Calculated properties

Task: estimate the PET-OMat-S (machine-learned potential) result for PtPdSn8 (space group C222) (+2% uniaxial strain along [100]).
Answer: E_strain 2.009 meV/atom and uniaxial normal stress (compression negative) 1.230 GPa

Q: What does MACE-MPA-0+D3(BJ) (machine-learned potential) give for YSc2In2N5 (space group R-3m) (+1% uniaxial strain along [1-100])?
A: The E_strain is 1.122 meV/atom and the uniaxial normal stress (compression negative) is 2.885 GPa.

Task: estimate the PBEsol result for ordered MgSn0.5Ge0.5O3 (space group R3, No. 146) (+1.6% axial strain along [1-100] at fixed cross-section).
Answer: E_strain 2.356 meV/atom and uniaxial normal stress (compression negative) 4.897 GPa

Task: estimate the Stillinger-Weber (force field) result for a two-dimensional crystal of Mo1 S1 Se1 (both in-plane lattice constants changed by +2%).
Answer: E_strain 9.055 meV/atom and mean in-plane stress (σxx + σyy)/2 (negative in compression) 2.305 N/m